[r2SCAN] amorphous InGaZnO4, O atom (bonded to 2 In and 2 Ga; 2.80 Å from the defect) at an O vacancy holding one H (charge -1; as H on metal; the missing O was bonded to 2 Ga and 1 Zn; nearest metals In at 2.0 Å, In at 2.1 Å, In at 2.4 Å, Ga at 2.8 Å and Ga at 3.5 Å) (remark: not checked against measurements; a learned potential made the glass; it may ionize in a larger cell; metals trap two of the electrons, and in HSE06 such forms are almost never as stable as charge +1; without the cell's charged background, about 0.2 eV higher per unit of positive charge; with the core hole its sign may differ): initial-state chemical shift of the O 1s binding energy from its mean in the defect-free film = 0.41 eV, initial-state contribution to the O 1s binding energy shift, referenced to the same atom with no defect present = 0.18 eV